Calculated properties

r2SCAN predicts that the (11-20) surface of NaNd3GeS7 (P63) (ending in half a plane of Na2Ge2S2 over 2 S) has an outer atoms move out from slab middle (Na) of 0.27 Å, an outer atoms move out from slab middle (S) of -0.20 Å and an outer atoms move out from slab middle (Ge) of -1.08 Å.

r2SCAN predicts that the (110) surface plane of TiTa3C4 (Pm-3m, cubic) (half a plane of Ta2C2 termination above TiTaC2) has an outer atoms move out from slab middle (Ta) of -0.25 Å and an outer atoms move out from slab middle (C) of -0.06 Å.

r2SCAN gives the (110) surface of Tl2Fe3S4 (Ibam) (ending in Tl over 2 S) an outer atoms move out from slab middle (Tl) of 0.75 Å.

r2SCAN+rVV10 predicts that the (010) surface of Ba2SnTe5 (Pnma) (ending in half a plane of SnTe over Te) has an outer atoms move out from slab middle (Sn) of 0.12 Å and an outer atoms move out from slab middle (Te) of -0.13 Å.

r2SCAN+rVV10 gives the (100) surface of rock-salt LaP (Fm-3m) (ending in LaP over LaP) an outer atoms move out from slab middle (La) of -0.08 Å and an outer atoms move out from slab middle (P) of -0.05 Å.

r2SCAN gives the (10-1) surface of α-Cu2P2O7 (C2/c) (ending in O over O (out of CuO), O (out of PO), P (out of PO), Cu (out of CuO) and O) an outer atoms move out from slab middle (O) of -0.23 Å.

r2SCAN gives the (11-20) surface of AlGeP (P3m1) (ending in AlGeP over AlGeP) an outer atoms move out from slab middle (Al) of -0.47 Å and an outer atoms move out from slab middle (P) of 0.10 Å.

r2SCAN predicts that the (10-10) surface of Mo2N (P63/mmc) (ending in Mo2N over Mo2N) has an outer atoms move out from slab middle (Mo) of -0.15 Å and an outer atoms move out from slab middle (N) of -0.16 Å.